otherwise clean GaAs(001)-β2(2×4) surface, reaction C(CH3)3* → H* + CH2C(CH3)2(g) (β-hydride elimination; the group's β H atom goes to the As atom that bore the alkyl) at the two atoms of one dimer (As-C(CH3)3 and bare As), outermost-layer dimer, 2.55 nm² slab cell
functional: r2SCAN+rVV10
remark: other bonds change too; the saddle covers only part of the step; the surface rearranged as it relaxed
TS distance between the H and As atoms that become bonded: 1.76 Å
d(C–H) at the TS (bond cleaved): 1.46 Å
transition-state interatomic distance of the As–C bond broken in the reaction, smaller of two values: 3.18 Å
R(As-C) in the transition-state geometry, longer of the two bonds broken: 3.79 Å
lower bound on the magnitude of the imaginary frequency at the transition state: 976 1/cm

cubic aluminum (Fm-3m), random substitution of aluminum by magnesium, N_defects/N_sites = 25.0/100, static ions, directional average
functional: PBEsol + Kubo-Greenwood
ρ_0: 8.8 μΩ·cm
ρ_res/c (c = defect concentration): 0.35 μΩ cm per % of sites

amorphous GeSe, reaction Ge-Ge + HF → Ge-F + H-Ge of one molecule with one Ge-Ge bond, at one 2.59 Å bond picked for a low transition state, with the attacked Ge bonded to 2 Se and 1 Ge, and the leaving Ge to 3 Se and 1 Ge at angles of 107°, 116° and 122° to the bond
functional: r2SCAN+rVV10
remark: this method missed its lab check on reaction energies; a learned potential made the glass
free energy change of the reaction at 25 °C with every gaseous species at 1 bar: 0.12 eV
free energy change of the reaction at 400 °C with every gaseous species at 1 bar: 0.64 eV
free energy change of the reaction at 900 °C with every gaseous species at 1 bar: 1.30 eV

CH3 on Co/Si-terminated CoSi(100) with preadsorbed Cp (1.9 nm⁻²), simulation cell of 1.56 nm² in the surface plane
functional: rev-vdW-DF2
nearest surface Si distance from adsorbate C: 1.93 Å
nearest surface Co distance from adsorbate C: 2.34 Å
nearest surface Co distance from adsorbate H: 1.82 Å
max. C-H bond length (adsorbate): 1.16 Å

solid C4ClF10Sb (SMILES FC(F)(F)[C](F)(F)[Sb]([Cl])[C](F)(F)C(F)(F)F), molecular crystal in the P21/c structure, primitive cell of 4 formula units
functional: rev-vdW-DF2
remark: this method missed its lab check on differences between like compounds; the crystal's bond lengths may be wrong, to judge by measurements; this functional's sublimation energies depend on the pseudopotentials
electronic sublimation energy (no vibrational corrections): 78.2 kJ mol⁻¹
molar enthalpy of sublimation at T = 298 K: 73.6 kJ mol⁻¹
energy cost of breaking up the lattice into free molecules without geometry relaxation: 94.3 kJ mol⁻¹
energy change on relaxing an isolated molecule from its crystal geometry: -16.2 kJ mol⁻¹

monoclinic hafnium oxide, O-site F neighboring Hf-site In (F_O–In_Hf), charge -1, spin 1/2, on the O site with 3 Hf at a mean 2.08 Å, about C1 symmetry, nucleus: F with 2 Hf at 2.09 to 2.18 Å, 1 In at 2.28 Å and 1 O at 2.37 Å, part of the defect, 2.28 Å from the atom with the most spin
functional: PBEsol on HSE06 geometries
remark: this charge is never the stable one; in a test radical the isotropic part was over 25% off the all-electron value
a_iso(¹⁹F): 602 MHz
¹⁹F axial hyperfine parameter (A∥ − a_iso)/2: 37.2 MHz

Mo(CO)6 adsorbed on chlorinated rutile TiO2(110), with 2.6 terminal Cl and 2.6 bridging Cl per nm², coverage 0.87 per nm², intact
functional: RPBE-D3//r2SCAN+rVV10
remark: not checked against measurements; depends on the slab's thickness
E_ads (negative for stable adsorption): -0.64 eV

cubic cobalt disilicide (Fm-3m), Sb on Si's site near Si on Co's site
functional: RPBE
remark: not checked against measurements; probably only metastable against splitting into two defects
formation energy relative to the Sb_Co substitution: -0.17 eV

NH3* + F* → NH2* + HF* on Pt(111)
functional: optB88-vdW//rev-vdW-DF2
remark: the same calculation in rev-vdW-DF2 missed its lab check; a lower minimum lies just before the saddle
barrier height from the separately adsorbed reactants: 0.53 eV

the reaction NH3* + Br* → NH2* + HBr* on Mo(321) precovered with 6.3 Br per nm², 1.11 nm² cell
functional: harmonic transition-state theory on RPBE//rev-vdW-DF2
log10 of the backward rate constant in site⁻¹ s⁻¹ at 300 °C and unit coverages: 4.7

amorphous Ga-Zn-O with Ga:Zn = 5:1, Ga atom (neighbours O at 1.85, 1.86 and 1.88 Å; H at 1.55 Å; nearest metal Zn at 2.98 Å; 1.55 Å from the defect) at interstitial H (charge -1; as H on metal; nearest metals Ga at 1.5 Å, Zn at 2.0 Å, Ga at 3.0 Å, Ga at 3.3 Å and Ga at 3.3 Å)
functional: r²SCAN
remark: not checked against measurements; a learned potential made the glass; usually not the lowest form at this charge; includes a lasting rearrangement of the glass; without the cell's charged background, about 0.2 eV higher per unit of positive charge; with the core hole its sign may differ
initial-state Ga 1s core-level shift (CLS) from the mean Ga binding energy in the defect-free film: 0.09 eV
initial-state ΔBE(Ga 1s) vs. the same atom without the defect: 0.28 eV

W substituting for Sc at the Σ5 (310)[001] symmetric tilt grain boundary in L12 Al3Sc, 0.95 solutes per nm² of boundary
functional: r²SCAN
remark: not checked against measurements
segregation energy from the same sort of site in bulk Al3Sc (negative if bound) at the most stable site: -0.78 eV

RuO2(110)-supported Zn_4 cluster (bare support), best structure from the search, no reaction with the substrate
functional: r2SCAN+rVV10
remark: this method missed its lab check; the slab's magnetism may be an artefact
−E_form per atom of the adsorbed cluster, relative to isolated adatoms (positive = stable): 0.62 eV
dissociation energy for loss of one atom as an isolated adatom: 0.91 eV
energy per metal atom referenced to the bulk phase of the metal: -0.21 eV
cohesive energy per atom of the adsorbed cluster, including its bonding to the surface, vs. free atoms (positive = bound): 1.89 eV
fragmentation energy into adsorbed clusters of 2 and 2 atoms: -0.02 eV

hexagonal rhenium (P63/mmc), Bi_Re at the (0001) I2 stacking fault
functional: PBEsol on r2SCAN geometries
remark: not checked against measurements; the reference site may not be converged
segregation energy at the site closest to the fault plane (negative = bound): -0.139 eV

Al3O3N in the amorphous state, one Ne atom, at one cell's bottleneck, in a ring of 5 Al, 1 N and 4 O atoms, centred 1.61 Å from the nearest atom of the undisturbed glass, closest contact Ne to O 2.12 Å, at the transition state
functional: r2SCAN+rVV10
remark: a learned potential made the glass
atoms-in-molecules (AIM) charge on neon: -0.08 e
displacement of the most displaced atom of the amorphous host: 0.69 Å
ΔE_strain of the amorphous host: 1.24 eV

wurtzite ZnO (P63mc), Mg on Zn's site next to Sn on Zn's site, charge +1, spin 1/2, about Cs symmetry, nucleus: O with 1 Mg at 2.02 Å, 1 Sn at 2.02 Å and 2 Zn at 2.05 Å, 2.02 Å from the atom with the most spin
functional: HSE06
remark: probably depends on the cell's size
PAW-sphere p spin population of the atom: 0.047 electrons